| crystal | symmetry | method | V/N [A^3/atom] |
|---|---|---|---|
| Zr2Sc3Na3O6N2 | R-3m | r²SCAN+rVV10 | 11.7 |
| Mg17CoO18 | P-3m1 | r²SCAN+U | 9.3 |
| RhMgB4 | Cmmm | LDA | 9.1 |
| KInP2 | P21 | r²SCAN+rVV10 | 27.9 |
| Sn5Pa2Ge | P4/mmm | r²SCAN | 24.0 |
| Pb3Sb4O9 | R3 | r²SCAN | 21.0 |
| WMgTbLiN4 | Pc | r²SCAN | 13.9 |
| monoclinic aluminum niobate | - | r²SCAN | 11.8 |
| ScInSe3 | Fddd | HSE | 25.4 |
| CuHg3O4 | P21/c | r²SCAN+U | 14.6 |
| CdBi4S7 | P-3m1 | r²SCAN+rVV10 | 25.1 |
| Ag2LiSb | Fm-3m | r²SCAN | 19.0 |
| Ta7Cu6LuO22 | C2 | GGA-PBEsol | 11.8 |
| antifluorite magnesium germanide | Fm-3m | r²SCAN | 21.5 |
| TiSc2BeO6 | Pnma | r²SCAN | 10.5 |
| Ta2Si2P5 | R3m | r²SCAN+rVV10 | 18.4 |